Simulation summary

orthorhombic Ni-Ru-Ir compound NiRuIr in Imm2, orthorhombic
functional: r2SCAN meta-GGA
plasma frequency: 5.97 eV
rms Fermi velocity: 4.50 ×10⁵ m/s
resistivity times mean free path: 6.62 ×10⁻¹⁶ Ω m²
lowest plasma frequency: 5.40 eV
highest plasma frequency: 6.60 eV
resistivity times mean free path along best axis: 5.62 ×10⁻¹⁶ Ω m²

trigonal Ag₂GaAlO₄ (silver gallium aluminum oxide) in P-3m1, trigonal
functional: r2SCAN meta-GGA
gap slope with pressure: 17.0 meV/GPa
calculated gap slope with log volume: -2.78 eV
calculated least direct gap slope with log volume: -4.57 eV
hydrostatic bulk modulus: 164 GPa

monoclinic La-Ni-Pt compound La₃NiPt in P2₁/m, monoclinic
functional: r2SCAN meta-GGA
formation energy: -0.62 eV/atom

monoclinic KAgZrTeSeS in P2₁/m, monoclinic
functional: r2SCAN+rVV10
field gradient Vzz (Zr): -4.03 ×10²¹ V/m²
field gradient's asymmetry (Zr): 0.76
quadrupole coupling size (Zr): 17.1 MHz
highest NQR line (Zr): 4.72 MHz
field gradient Vzz (Te): 15.0 ×10²¹ V/m²
field gradient's asymmetry (Te): 0.84

tetragonal Nb₂RuB₂ (niobium ruthenium boride) in P4/mbm, tetragonal
functional: r2SCAN meta-GGA
mean interband ε2 from 800 to 2500 nm: 46

trigonal dichromium carbide in P-31m, trigonal
functional: r2SCAN meta-GGA
reflectance (450 nm): 56 %
reflectance (550 nm): 57 %
reflectance (633 nm): 58 %
reflectance (650 nm): 58 %

orthorhombic RbTiF₄ (rubidium titanium fluoride) in Cmcm, orthorhombic
functional: HSE06 hybrid DFT
sizes of the largest moments within atomic spheres (Ti): 0.70 μB

orthorhombic Fe-Rh-Pd compound FeRhPd₂ in Pmmn, orthorhombic
functional: r2SCAN meta-GGA
field gradient Vzz (Fe): 1.01 ×10²¹ V/m²
field gradient's asymmetry (Fe): 0.31
field gradient Vzz (Rh): -3.29 ×10²¹ V/m²
field gradient's asymmetry (Rh): 0.46
field gradient Vzz (Pd): 1.48 ×10²¹ V/m²
field gradient's asymmetry (Pd): 0.07

Mn3Rh2Se8 in C2/m
functional: HSE06 hybrid DFT
calculated least direct gap: 0.63 eV

tetragonal SrCoRhAs₂ (strontium cobalt rhodium arsenide) in I-4m2, tetragonal
functional: r2SCAN meta-GGA
nearest neighbours (Co–As): 2.40 Å
nearest neighbours (Rh–As): 2.40 Å
nearest neighbours (Sr–As): 3.33 Å

trigonal La-Pd-Pt-In compound La₂Pd₃PtIn₂ in P3m1, trigonal
functional: r2SCAN meta-GGA
shear modulus: 32.6 GPa
Young's modulus: 87.4 GPa
Poisson ratio: 0.34
density: 9.60 g/cm³
hydrostatic bulk modulus: 90.9 GPa
universal anisotropy index: 0.09

monoclinic Li₂SrGeO₂S₂ in C2, monoclinic
functional: r2SCAN+SOC
r2SCAN gap with the coupling: 4.07 eV

monoclinic N₃H₁₃S₂O₈ in C2/c, monoclinic
functional: r2SCAN+rVV10
hole mass (at 8° from [10−1]): 17 m_e
hole mass (at 22° from the normal to the ab plane): 39 m_e
hole mass (along b): 42 m_e

orthorhombic VAlGe (vanadium aluminum germanide) in Fdd2, orthorhombic
functional: r2SCAN meta-GGA
field gradient Vzz (V): -1.50 ×10²¹ V/m²
field gradient's asymmetry (V): 0.27
quadrupole coupling size (V): 1.88 MHz
highest NQR line (V): 0.401 MHz
field gradient Vzz (Al): -2.27 ×10²¹ V/m²
field gradient's asymmetry (Al): 0.14

tetragonal Sr₂Pd₄CuP₃ (strontium palladium copper phosphide) in P-4m2, tetragonal
functional: r2SCAN meta-GGA
volume: 18.0 Å³/atom

monoclinic La-Mg-Ni compound La₃Mg₂Ni₄ in C2/m, monoclinic
functional: r2SCAN meta-GGA
elastic constant (C44): 26.5 GPa
elastic constant (C55): 27.7 GPa
elastic constant (C66): 17.6 GPa
elastic constant (C15): -3.0 GPa
elastic constant (C25): -2.8 GPa
elastic constant (C35): 3.1 GPa